{"formula": "BaAg3Te3", "sg": "R-3", "case": "Se substituting for Te, 1 in 12", "xc": "HISS", "electronic density of states near the Fermi level (within about 0.4 eV) [states/eV per atom]": 0.506}
{"formula": "monoclinic intermetallic Hf2CoAu (010)", "sg": "#11", "case": "4.2-Å-thick slab", "xc": "HSEsol", "computed E_gap [eV]": 0.0}
{"formula": "triclinic zinc bismuth vanadium oxide Zn2BiVO6", "sg": "#2", "case": "Cd atom occupying a Bi lattice site (Cd_Bi), 1 of 4 replaced", "xc": "r2SCAN+rVV10", "substitution energy E_sub [eV]": 2.3}
{"formula": "geikielite (MgTiO3)", "case": "Pd atom occupying a Ti lattice site (PdTi), 1 of 8 replaced", "xc": "r2SCAN+rVV10", "substitution energy E_sub [eV]": 9.0}
{"formula": "monoclinic InGa2P2Sb", "sg": "#8", "case": "neutral Ga monovacancy (VGa) (next to 2 P and 2 Sb), 36-atom supercell, referenced to the pure elements", "xc": "DFT (r2SCAN)", "remark": "doubtful", "E_form [eV]": 3.0}
{"formula": "tetragonal intermetallic AgCu2Al (110)", "sg": "#99", "case": "8.7-Å-thick slab", "xc": "DFT (r2SCAN)", "average distance from each atom to its closest neighbor [Å]": 2.523, "shortest interatomic distance d_min [Å]": 2.463}
{"formula": "Ba2S", "sg": "P4/nmm", "case": "neutral Ba vacancy (5-fold site), 24-atom cell, S-rich", "xc": "DFT (r2SCAN)", "E_form [eV]": -0.3}
{"formula": "RhAsSe", "sg": "P213", "xc": "DFT (PBEsol)", "V/N [Å3/atom]": 17}
{"formula": "hexagonal SrHOBr (11-20)", "sg": "#186", "case": "8.3-Å-thick slab", "xc": "HISS", "ionization potential [eV]": 7.5}
{"formula": "monoclinic intermetallic Nb10Mo", "sg": "#12", "case": "neutral Nb monovacancy (VNb) (site 2 of 5), simulation box of 33 atoms", "xc": "DFT (PBEsol)", "electronic density of states near the Fermi level (within about 0.4 eV) [states/eV per atom]": 1.232}
{"formula": "cubic intermetallic VMo3 (110)", "sg": "#225", "case": "8.7-Å-thick slab", "xc": "DFT (r2SCAN)", "computed E_gap [eV]": 0.0}
{"formula": "orthorhombic potassium tantalum niobium oxide K3Ta2NbO9", "sg": "#65", "case": "Ti atom occupying a Nb lattice site (TiNb), 1 of 4 replaced", "xc": "hybrid DFT (HSE06)", "computed maximum gap around the Fermi energy [eV]": 3.136, "computed energy separation between the highest filled and lowest empty states [eV]": 0.000, "net μ_spin per cell [μB]": 1, "maximum local spin moment [μB]": 0.046}
{"formula": "tetragonal zinc antimonide ZnSb2 (001)", "sg": "#96", "case": "10.5-Å-thick slab", "xc": "DFT (r2SCAN)", "surface energy per unit area [J m-2]": 0.3}
{"formula": "monoclinic palladium gold telluride Pd8Au2Te (110)", "sg": "#12", "case": "7.8-Å-thick slab", "xc": "optB88-vdW", "electron work function [eV]": 5.2}
{"formula": "Y5AgZn2", "sg": "Fmmm", "case": "Ca substituting for Y (15-fold site), 1 in 20", "xc": "PET-MAD-S 1.6 (machine-learned potential)", "substitution energy E_sub [eV]": 0.2}
{"formula": "trigonal intermetallic PtNi2Al3 (10-10)", "sg": "#164", "case": "3.6-Å-thick slab", "xc": "hybrid DFT (HSE06)", "remark": "doubtful: it includes the strain energy of another functional's geometry", "surface energy per unit area [J m-2]": 2.0}